Calculated properties

amorphous ternary oxide containing gallium and zinc in a mole ratio of 5 to 1, Ga atom (bonded to 4 O; 3.37 Å from the defect) at an O vacancy (charge +2; the missing O was bonded to 3 Ga; nearest metals Ga at 2.0 Å, Ga at 2.1 Å, Ga at 2.7 Å, Ga at 2.7 Å and Zn at 3.2 Å) | LAK on r2SCAN geometries (remark: such values missed their lab check; a learned potential made the glass) | ⁷¹Ga quadrupole coupling constant (C_Q): 16.7 MHz
amorphous In-Ga oxide (In:Ga = 1:2), Ga atom (bonded to 4 O; 2.56 Å from the defect) at an O vacancy holding one H (charge +1; as H on metal; the missing O was bonded to 1 In and 2 Ga; nearest metals Ga at 1.7 Å, In at 2.0 Å, Ga at 2.6 Å, Ga at 3.3 Å and In at 3.4 Å) | LAK on r2SCAN geometries (remark: such values missed their lab check; a learned potential made the glass) | ⁷¹Ga quadrupole coupling constant (C_Q): 32.8 MHz
amorphous ternary oxide containing indium and gallium in a mole ratio of 3 to 1, Ga atom (bonded to 4 O at 1.80 to 1.93 Å), quenched sample no. 5, free of defects | HSE06 on r2SCAN geometries (remark: such values missed their lab check; a learned potential made the glass) | ⁷¹Ga quadrupole coupling constant (C_Q): 25.2 MHz
amorphous Ga2O3 (a-Ga2O3), Ga atom (bonded to 5 O; 2.87 Å from the defect) at an O vacancy holding one H (charge +1; as H on metal; the missing O was bonded to 3 Ga; nearest metals Ga at 1.7 Å, Ga at 1.9 Å, Ga at 2.8 Å, Ga at 2.9 Å and Ga at 3.2 Å) | r2SCAN (remark: such values missed their lab check; a learned potential made the glass) | ⁷¹Ga quadrupole coupling constant (C_Q): -16.6 MHz | η (EFG): 0.49
amorphous indium gallium zinc oxide with an atomic ratio of In:Ga:Zn = 3:1:1, Ga atom (bonded to 4 O and 1 H; to 4 O without the defect; 1.79 Å from the defect) at interstitial H (charge -1; as H on metal; nearest metals Zn at 1.6 Å, Ga at 1.8 Å, In at 3.1 Å, In at 3.3 Å and In at 3.3 Å) | LAK on r2SCAN geometries (remark: such values missed their lab check; a learned potential made the glass; usually not the lowest form at this charge) | ⁷¹Ga quadrupole coupling constant (C_Q): 15.8 MHz
amorphous Ga-Zn oxide (Ga:Zn = 1:1), Ga atom (bonded to 4 O; 3.16 Å from the defect) at an O vacancy holding one H (charge -1; as H on metal; the missing O was bonded to 2 Ga and 1 Zn; nearest metals Ga at 1.9 Å, Zn at 2.1 Å, Ga at 2.6 Å, Zn at 3.0 Å and Zn at 3.1 Å) | HSE06 on r2SCAN geometries (remark: such values missed their lab check; a learned potential made the glass; metals trap two of the electrons) | ⁷¹Ga quadrupole coupling constant (C_Q): 18.4 MHz
amorphous In-Ga-Zn oxide (In:Ga:Zn = 1:3:6), Ga atom (with a share of the trapped electrons; neighbours O at 1.87, 1.87 and 1.94 Å; nearest metal Zn at 2.53 Å; 1.7 Å from the defect) at an O vacancy holding one H (charge -1; as H on metal; the missing O was bonded to 1 Ga and 3 Zn; nearest metals Zn at 1.5 Å, Ga at 1.7 Å, Zn at 2.0 Å, Zn at 2.3 Å and Ga at 3.5 Å) | r2SCAN (remark: such values missed their lab check; a learned potential made the glass; metals trap two of the electrons, and in HSE06 such forms are almost never as stable as charge +1) | ⁷¹Ga quadrupole coupling constant (C_Q): 15.4 MHz | η (EFG): 0.38
amorphous indium gallium zinc oxide with an atomic ratio of In:Ga:Zn = 1:2:1, Ga atom (bonded to 4 O; 2.54 Å from the defect) at an O vacancy (charge +2; the missing O was bonded to 1 In, 1 Ga and 2 Zn; nearest metals Ga at 2.5 Å, In at 2.6 Å, Zn at 2.6 Å, Zn at 3.4 Å and Ga at 3.5 Å) | LAK on r2SCAN geometries (remark: such values missed their lab check; a learned potential made the glass; the sign means little, as η is near 1) | ⁷¹Ga quadrupole coupling constant (C_Q): 27.0 MHz
a-InGaZnO4 (cooling rate 3 K/ps), Ga atom (bonded to 5 O at 1.85 to 2.03 Å) (the lower in coupling of 2 such), quenched sample no. 6, free of defects | r2SCAN (remark: such values missed their lab check; a learned potential made the glass) | ⁷¹Ga quadrupole coupling constant (C_Q): -17.2 MHz | η (EFG): 0.64
amorphous In-Ga-Zn oxide (In:Ga:Zn = 1:1:2), Ga atom (bonded to 5 O; to 4 O without the defect; 3.44 Å from the defect) at an O vacancy (charge +2; the missing O was bonded to 4 Zn; nearest metals Zn at 1.9 Å, Zn at 2.2 Å, Zn at 2.4 Å, Zn at 2.7 Å and Zn at 2.9 Å) | r2SCAN (remark: such values missed their lab check; a learned potential made the glass) | ⁷¹Ga quadrupole coupling constant (C_Q): -15.8 MHz | η (EFG): 0.76
amorphous indium gallium zinc oxide with an atomic ratio of In:Ga:Zn = 1:4:1, Ga atom (bonded to 5 O; 3.70 Å from the defect) at an O vacancy holding one H (charge -1; as H on metal; the missing O was bonded to 3 Ga; nearest metals Ga at 1.7 Å, Ga at 1.7 Å, Ga at 1.7 Å, Ga at 3.5 Å and Ga at 3.7 Å) | LAK on r2SCAN geometries (remark: such values missed their lab check; a learned potential made the glass; metals trap two of the electrons, and in HSE06 such forms are almost never as stable as charge +1) | ⁷¹Ga quadrupole coupling constant (C_Q): -16.5 MHz
amorphous ternary oxide containing indium and gallium in a mole ratio of 1 to 5, Ga atom (bonded to 4 O; 3.90 Å from the defect) at interstitial H (charge -1; as H on metal; nearest metals Ga at 1.6 Å, Ga at 2.3 Å, Ga at 2.4 Å, Ga at 2.8 Å and Ga at 3.0 Å) | HSE06 on r2SCAN geometries (remark: such values missed their lab check; a learned potential made the glass; usually not the lowest form at this charge) | ⁷¹Ga quadrupole coupling constant (C_Q): -8.7 MHz
amorphous indium gallium zinc oxide with an atomic ratio of In:Ga:Zn = 2:3:1, Ga atom (bonded to 5 O; 2.85 Å from the defect) at interstitial H (charge -1; as a hydroxyl; nearest metals Ga at 2.5 Å, In at 2.7 Å, Ga at 2.9 Å, In at 2.9 Å and Ga at 3.1 Å) | LAK on r2SCAN geometries (remark: such values missed their lab check; a learned potential made the glass; metals trap two of the electrons, and in HSE06 such forms are almost never as stable as charge +1) | ⁷¹Ga quadrupole coupling constant (C_Q): -26.2 MHz
amorphous indium gallium zinc oxide with an atomic ratio of In:Ga:Zn = 2:1:2, Ga atom (bonded to 4 O; 3.56 Å from the defect) at an O vacancy holding one H (charge +1; as H on metal; the missing O was bonded to 1 In, 1 Ga and 1 Zn; nearest metals Ga at 1.9 Å, Zn at 2.2 Å, Zn at 2.7 Å, In at 3.0 Å and Ga at 3.7 Å) | HSE06 on r2SCAN geometries (remark: such values missed their lab check; a learned potential made the glass) | ⁷¹Ga quadrupole coupling constant (C_Q): 16.6 MHz
amorphous In-Ga-Zn oxide (In:Ga:Zn = 1:1:4), Ga atom (bonded to 4 O; 3.97 Å from the defect) at interstitial H (charge -1; as H on metal; nearest metals Zn at 1.6 Å, Zn at 1.7 Å, In at 2.9 Å, In at 2.9 Å and Zn at 3.0 Å) | HSE06 on r2SCAN geometries (remark: such values missed their lab check; a learned potential made the glass; usually not the lowest form at this charge) | ⁷¹Ga quadrupole coupling constant (C_Q): 12.1 MHz
amorphous ternary oxide containing indium and gallium in a mole ratio of 2 to 1, Ga atom (bonded to 4 O; 3.67 Å from the defect) at interstitial H (charge -1; as H on metal; nearest metals In at 1.7 Å, Ga at 2.6 Å, In at 2.8 Å, In at 3.0 Å and In at 3.4 Å) | r2SCAN (remark: such values missed their lab check; a learned potential made the glass; usually not the lowest form at this charge; includes a lasting rearrangement of the glass) | ⁷¹Ga quadrupole coupling constant (C_Q): 25.8 MHz | η (EFG): 0.18
amorphous In-Ga oxide (In:Ga = 1:1), Ga atom (bonded to 4 O at 1.82 to 1.86 Å), defect-free, quenched sample 7 | r2SCAN (remark: such values missed their lab check; a learned potential made the glass) | ⁷¹Ga quadrupole coupling constant (C_Q): -11.6 MHz | η (EFG): 0.30
amorphous indium gallium zinc oxide with an atomic ratio of In:Ga:Zn = 3:2:1, Ga atom (bonded to 4 O; 3.84 Å from the defect) at an O vacancy with one H 2.9 Å away (charge -1; as H on metal; the missing O was bonded to 1 In, 1 Ga and 2 Zn; the metals nearest to the vacant site are Ga at 1.7 Å, In at 1.9 Å, Zn at 2.2 Å, Zn at 2.3 Å and In at 3.6 Å) | LAK on r2SCAN geometries (remark: such values missed their lab check; a learned potential made the glass; it may ionize in a larger cell; metals trap two of the electrons, and in HSE06 such forms are almost never as stable as charge +1) | ⁷¹Ga quadrupole coupling constant (C_Q): 13.3 MHz
amorphous In-Ga-Zn oxide (In:Ga:Zn = 1:3:2), Ga atom (bonded to 5 O; 3.88 Å from the defect) at an O vacancy (charge 0; the missing O was bonded to 1 In, 2 Ga and 1 Zn; nearest metals In at 1.6 Å, Ga at 2.0 Å, Zn at 2.1 Å, Ga at 2.2 Å and Zn at 3.6 Å) | LAK on r2SCAN geometries (remark: such values missed their lab check; a learned potential made the glass) | ⁷¹Ga quadrupole coupling constant (C_Q): -19.9 MHz
amorphous indium gallium zinc oxide with an atomic ratio of In:Ga:Zn = 5:1:3, Ga atom (bonded to 4 O; to 5 O without the defect; 2.32 Å from the defect) at an O vacancy holding two H (charge +2; as one H on metal and a hydroxyl; the missing O was bonded to 2 In, 1 Ga and 1 Zn; nearest metals In at 2.2 Å, Zn at 2.2 Å, In at 2.3 Å, Ga at 2.3 Å and In at 3.4 Å) | LAK on r2SCAN geometries (remark: such values missed their lab check; a learned potential made the glass) | ⁷¹Ga quadrupole coupling constant (C_Q): 32.4 MHz
amorphous ternary oxide containing gallium and zinc in a mole ratio of 2 to 1, Ga atom (bonded to 4 O at 1.82 to 1.88 Å), quenched sample no. 4, free of defects | HSE06 on r2SCAN geometries (remark: such values missed their lab check; a learned potential made the glass; the sign means little, as η is near 1) | ⁷¹Ga quadrupole coupling constant (C_Q): 14.1 MHz
amorphous ternary oxide containing gallium and zinc in a mole ratio of 1 to 2, Ga atom (bonded to 4 O at 1.79 to 1.90 Å), quenched sample no. 6, free of defects | HSE06 on r2SCAN geometries (remark: such values missed their lab check; a learned potential made the glass) | ⁷¹Ga quadrupole coupling constant (C_Q): -20.6 MHz
amorphous indium gallium zinc oxide with an atomic ratio of In:Ga:Zn = 2:1:1, Ga atom (bonded to 5 O; 3.91 Å from the defect) at an O vacancy holding one H (charge +1; as H on metal; the missing O was bonded to 3 In and 1 Zn; nearest metals In at 2.0 Å, Zn at 2.0 Å, In at 2.3 Å, In at 2.4 Å and Ga at 3.2 Å) | HSE06 on r2SCAN geometries (remark: such values missed their lab check; a learned potential made the glass) | ⁷¹Ga quadrupole coupling constant (C_Q): 14.4 MHz